diamond (carbon), V_{C}–Mg_{C} center, spin-polarized, total moment 3 μB at charge state -1 and 2 μB at charge state -2 by HISS (remark: the spin is unsure; such values missed their lab check) → vertical emission energy for radiative capture of an electron by the defect in charge state -1 2.31 eV, vertical optical ionization energy, electron to the conduction band, initial charge state -2 2.71 eV, vertical emission energy for radiative hole capture at charge state -2 3.31 eV, vertical photoionization energy for hole emission from charge state -1 3.71 eV
hexagonal lanthana in P3̄m1, C_{O}, total magnetic moment 0 μB for q = +4 and 1 μB for q = +3, metastable configuration at q = +3 by HSE (remark: it has rearranged away from the named sites; one charge is never the lowest (negative U); an unsure charge correction; the host also self-traps holes; such energies were too low in their lab check) → vertical emission energy for radiative hole capture at charge state +3 1.91 eV, vertical photoionization energy for hole emission from charge state +4 4.66 eV
monoclinic zirconium dioxide in P2₁/c, C_{O}, O site in a shell of 4 Zr, mean radius 2.21 Å, charge states +1 and 0 with net moments of 1 μB and 0 μB respectively, the +1 state being metastable by HSE (remark: one charge is never the lowest (negative U); such energies were too low in their lab check) → vertical emission energy for radiative capture of an electron by the defect in charge state +1 1.26 eV, vertical optical ionization energy, electron to the conduction band, initial charge state 0 3.60 eV
zinc-blende ZnSe, Pb_{Zn}, spin-polarized, total moment 0 μB at charge state +2 and 1 μB at charge state +1 by r²SCAN (remark: such energies were too low in their lab check) → vertical emission energy for radiative capture of an electron by the defect in charge state +2 1.51 eV, vertical photoionization energy for hole emission from charge state +2 0.37 eV
BN in F-43m, Mn on B's site, net spin 3 μB at charge +1 and 4 μB at charge 0, in a metastable form at charge +1 by HISS (remark: such values missed their lab check) → vertical emission energy for radiative capture of an electron by the defect in charge state +1 4.31 eV, vertical optical ionization energy, electron to the conduction band, initial charge state 0 5.54 eV, vertical emission energy for radiative hole capture at charge state 0 1.11 eV, vertical photoionization energy for hole emission from charge state +1 2.35 eV
α-quartz silicon dioxide, Tc_{Si}, spin-polarized, total moment 3 μB at charge state 0 and 4 μB at charge state -1 by DD-r2SCAN (remark: such values missed their lab check) → vertical emission energy for radiative capture of an electron by the defect in charge state 0 2.57 eV, vertical optical ionization energy, electron to the conduction band, initial charge state -1 6.08 eV, vertical emission energy for radiative hole capture at charge state -1 4.50 eV, vertical photoionization energy for hole emission from charge state 0 8.01 eV
β-gallium(III) oxide in C2/m, Mo_{Ga}, Ga site in a shell of 6 O, mean radius 2.00 Å, charge states +3 and +2 with net moments of 0 μB and 1 μB respectively, the +3 state being metastable by DD-r2SCAN (remark: the host also self-traps holes; such values missed their lab check) → vertical emission energy for radiative hole capture at charge state +2 0.47 eV, vertical photoionization energy for hole emission from charge state +3 2.82 eV
diamond cubic silicon, Fᵢ–Pt_{Si} center, total magnetic moment 1 μB for q = 0 and 0 μB for q = -1, metastable configuration at q = 0 by DD-r2SCAN (remark: such values missed their lab check) → vertical emission energy for radiative capture of an electron by the defect in charge state 0 0.50 eV, vertical optical ionization energy, electron to the conduction band, initial charge state -1 0.76 eV, vertical emission energy for radiative hole capture at charge state -1 0.39 eV, vertical photoionization energy for hole emission from charge state 0 0.65 eV
wurtzite ZnO in P63mc, vacancy of O next to a vacancy of Zn, net spin 1 μB at charge +1 and 0 μB at charge 0 by r²SCAN (remark: one charge would lose its carrier to a band; such energies were too low in their lab check) → vertical emission energy for radiative capture of an electron by the defect in charge state +1 0.99 eV, vertical photoionization energy for hole emission from charge state +1 0.26 eV
InGaZnO4 in P2/m, N on O's site next to Sn on Ga's site, with its cations ordered, on the O site with 2 Ga + 2 Zn neighbours at a mean 2.03 Å, net spin 1 μB at charge +1 and 0 μB at charge 0, in a metastable form at charge 0 by HSE (remark: such energies were too low in their lab check) → vertical emission energy for radiative capture of an electron by the defect in charge state +1 0.50 eV, vertical optical ionization energy, electron to the conduction band, initial charge state 0 2.61 eV, vertical emission energy for radiative hole capture at charge state 0 0.41 eV, vertical photoionization energy for hole emission from charge state +1 2.52 eV
wurtzite AlN in P63mc, P on N's site, net spin 0 μB at charge +2 and 1 μB at charge +1, in a metastable form at charge +2 by HISS (remark: a lower electronic state was found; such values missed their lab check) → vertical emission energy for radiative capture of an electron by the defect in charge state +2 2.23 eV, vertical photoionization energy for hole emission from charge state +2 4.39 eV
zinc-blende silicon carbide, Si-site vanadium, spin-polarized, total moment 1 μB at charge state 0 and 2 μB at charge state -1 by DD-r2SCAN (remark: such values missed their lab check) → vertical emission energy for radiative capture of an electron by the defect in charge state 0 0.09 eV, vertical optical ionization energy, electron to the conduction band, initial charge state -1 0.83 eV, vertical emission energy for radiative hole capture at charge state -1 1.78 eV, vertical photoionization energy for hole emission from charge state 0 2.51 eV
hexagonal gallium(III) nitride, V_{N}–As_{N} center, spin-polarized, total moment 1 μB at charge state +2 and 0 μB at charge state +1 by HISS (remark: one charge is never the lowest (negative U); such values missed their lab check) → vertical emission energy for radiative capture of an electron by the defect in charge state +2 2.28 eV, vertical optical ionization energy, electron to the conduction band, initial charge state +1 3.94 eV, vertical emission energy for radiative hole capture at charge state +1 0.12 eV, vertical photoionization energy for hole emission from charge state +2 1.78 eV
sinoite (disilicon dinitride oxide), Ti_{Si}, spin-polarized, total moment 0 μB at charge state 0 and 1 μB at charge state -1 by HISS (remark: such values missed their lab check) → vertical emission energy for radiative capture of an electron by the defect in charge state 0 1.88 eV, vertical optical ionization energy, electron to the conduction band, initial charge state -1 3.98 eV, vertical emission energy for radiative hole capture at charge state -1 3.45 eV, vertical photoionization energy for hole emission from charge state 0 5.55 eV
C-type yttria, Fe_{Y}, 6-fold O-coordinated Y site, mean distance 2.28 Å, total magnetic moment 4 μB for q = +1 and 5 μB for q = 0 by DD-r2SCAN (remark: such values missed their lab check) → vertical emission energy for radiative capture of an electron by the defect in charge state +1 4.29 eV, vertical optical ionization energy, electron to the conduction band, initial charge state 0 6.58 eV
tetragonal germania, Al_{Ge}, spin-polarized, total moment 1 μB at charge state 0 and 0 μB at charge state -1 by HSE (remark: such energies were too low in their lab check) → vertical emission energy for radiative capture of an electron by the defect in charge state 0 2.22 eV, vertical photoionization energy for hole emission from charge state 0 1.55 eV
c-indium(III) oxide, Ag_{In}, In site in a shell of 6 O, mean radius 2.19 Å, charge states +1 and 0 with net moments of 1 μB and 0 μB respectively, the +1 state being metastable by DD-r2SCAN (remark: the host also self-traps holes; such values missed their lab check) → vertical emission energy for radiative hole capture at charge state 0 0.41 eV, vertical photoionization energy for hole emission from charge state +1 1.92 eV
beta-silicon nitride, Tc_{Si}, total magnetic moment 2 μB for q = -3 and 3 μB for q = -4, metastable configuration at q = -3 by r²SCAN (remark: one charge is never the lowest (negative U); an unsure charge correction; such energies were too low in their lab check) → vertical emission energy for radiative capture of an electron by the defect in charge state -3 0.68 eV, vertical optical ionization energy, electron to the conduction band, initial charge state -4 2.99 eV, vertical emission energy for radiative hole capture at charge state -4 1.99 eV, vertical photoionization energy for hole emission from charge state -3 4.30 eV
ordered Hf₀.₅Zr₀.₅O₂ in Pc, Oᵢ, total magnetic moment 0 μB for q = +2 and 1 μB for q = +1, metastable configuration at q = +2 by r²SCAN (remark: one charge is never the lowest (negative U); one charge would lose its carrier to a band; such energies were too low in their lab check) → vertical emission energy for radiative capture of an electron by the defect in charge state +2 1.43 eV
monoclinic hafnia, Hᵢ–W_{Hf} center, spin-polarized, total moment 1 μB at charge state -2 and 0 μB at charge state -3 by HSE (remark: the host also self-traps holes; such energies were too low in their lab check) → vertical emission energy for radiative hole capture at charge state -3 4.32 eV
zinc-blende SiGe in F-43m, C on Si's site next to interstitial H, an ordered alloy, net spin 0 μB at charge +1 and 1 μB at charge 0 by DD-r2SCAN (remark: the same atoms are lower as another defect; such values missed their lab check) → vertical emission energy for radiative capture of an electron by the defect in charge state +1 0.92 eV, vertical photoionization energy for hole emission from charge state +1 0.17 eV
anatase TiO2 in I41/amd, Co on Ti's site, net spin 3 μB at charge +2 and 2 μB at charge +1, in a metastable form at charge +2 by DD-r2SCAN (remark: the same atoms are lower as another defect; such values missed their lab check) → vertical emission energy for radiative capture of an electron by the defect in charge state +2 2.12 eV